Calculated properties

Compound, Symmetry, observed, Functional, Remark, Result
MgGe3Te4, Cm, -, HSE, -, theoretical least direct gap 0.90 eV
Cu2BeSiS4, Pmn2_1, -, HSE, -, theoretical least direct gap 3.00 eV
wadsleyite (Mg2SiO4), Imma, "Mg2SiO4 (forsterite, Pnma): band gap = 8.7 eV (300 K, normal-incidence specular reflectance)", HSE, -, theoretical least direct gap 6.64 eV
SnSbSeSF, C2/m, -, HSE06+D3, -, theoretical least direct gap 1.21 eV; theoretical band gap with spin-orbit coupling 1.16 eV; density 5.58 g/cm³; energy above competing phases 36 meV/atom
MgGa(CN2)N, P3m1, -, r2SCANh, -, theoretical least direct gap 3.95 eV; theoretical band gap with spin-orbit coupling 3.87 eV; density 3.44 g/cm³; energy above competing phases 204 meV/atom
Ag2MgO4, I4_1/a, -, HSE, -, theoretical least direct gap 2.40 eV; theoretical band gap with spin-orbit coupling 2.37 eV
trigonal Mg3Bi2, -, -, HSE, -, theoretical least direct gap 0.32 eV
thiospinel MnSc2S4, -, -, HSE, -, theoretical least direct gap 2.36 eV
NdCrS3, P21/c, -, r²SCAN, 4f levels left out, theoretical least direct gap 1.42 eV
CaPrMgFeO6, P2_1, -, HSE, 4f levels left out, theoretical least direct gap 2.64 eV
NdTeCl, P4/nmm, -, HSE, 4f levels left out, theoretical least direct gap 1.00 eV; theoretical band gap with spin-orbit coupling 0.69 eV
ordered GeSe0.2S0.8, R3m, -, HSE, -, theoretical least direct gap 1.01 eV
α-As2Se3, -, "band gap = 1.85 eV; As2Se3 (phase not stated): smallest direct gap = 2.0 eV (single crystal, 300 K, optical absorption)", HSE, -, theoretical least direct gap 2.25 eV; theoretical band gap with spin-orbit coupling 1.98 eV
HfTiNb4O8N4, C2/m, -, HSE, -, theoretical least direct gap 3.17 eV; theoretical band gap with spin-orbit coupling 3.17 eV; density 5.41 g/cm³; energy above competing phases 80 meV/atom
Ba4In8Ge15, R3, -, HSE, -, theoretical least direct gap 0.95 eV
ZrSiO4, Cmcm, -, HSE, -, theoretical least direct gap 4.88 eV
α-MnTe, P6_3/mmc, "smallest direct gap = 1.3 eV (NiAs type, approximate)", HSE, -, theoretical least direct gap 2.14 eV
Na3As, Fm-3m, "Na3As (hexagonal, P63/mmc): density = 2.328 g/cm³", r2SCANh, -, theoretical least direct gap 1.25 eV; density 2.71 g/cm³
CaPt2O5, Cmcm, -, HSE, -, theoretical least direct gap 3.10 eV; density 8.89 g/cm³; energy above competing phases 104 meV/atom
Sn16Te7O40, P1, -, HSE, -, theoretical least direct gap 0.75 eV
Rb3ReO5, P3_121, -, r2SCAN0, -, theoretical least direct gap 5.44 eV; density 5.04 g/cm³; energy above competing phases -67 meV/atom
SiC3, P4_2/nmc, -, HSE, -, theoretical least direct gap 2.40 eV
MgW6O12, R-3, -, r2SCANh, -, theoretical least direct gap 2.17 eV; theoretical band gap with spin-orbit coupling 2.15 eV; density 9.72 g/cm³; energy above competing phases 49 meV/atom
Li2Ti3Pd2AgIn3, Imm2, -, HSEsol, -, theoretical least direct gap 0.57 eV; theoretical band gap with spin-orbit coupling 0.57 eV; density 7.46 g/cm³; energy above competing phases 85 meV/atom